Simulation summary

## Mg4Zn4S7Se (space group P3m1, trigonal)
BLYP results
remark: doubtful: it includes the strain energy of another functional's geometry
energy of formation: -1.2 eV/atom